With optB88-vdW, we obtain for monoclinic Sn2TaBa3O9 (P2/m) (remark: doubtful: the average over energy may be far from the value at the Fermi level itself, and can even change the other way) a density of states within about 0.4 eV of the Fermi energy of 0.112 states/eV per atom.